DFT results

Within DFT-r2SCAN, Pd5HgS (space group P4/mmm) is found to have a ρ of 11.44 g/cm3, a ΔE vs. competing phases of 0 meV/atom, an atomization energy per atom of 3.66 eV atom⁻¹ and a N(E_F) of 0.33 per eV per atom. KHg2NbMo2Te3Se3 (space group Cm) was studied in r²SCAN+rVV10, where its ρ equals 7.40 g/cm3 and its atomization energy per atom equals 3.65 eV atom⁻¹. Within r²SCAN+rVV10, CO2 (space group Pa-3) is found to have a ρ of 1.81 g/cm3, a ΔE vs. competing phases of -217 meV/atom and an atomization energy per atom of 5.85 eV atom⁻¹. In experiments on it, the density is 1.56 g/cm³ (cubic, 194 K). CoIrAl6 (space group P-6m2) was studied in DFT-r2SCAN, where its ρ equals 5.87 g/cm3, its ΔE vs. competing phases equals 14 meV/atom, its atomization energy per atom equals 4.72 eV atom⁻¹ and its N(E_F) equals 0.18 per eV per atom.